Simulation summary

When TiCrRu₄Ir₂ in Cmmm is calculated with PBEsol+SOC (remark: doubtful: it includes the strain energy of another functional's geometry), the ΔH_mix relative to TiCrIr₆ (P4/mmm) and TiCrRu₆ (P4/mmm) is -37.61 meV/atom.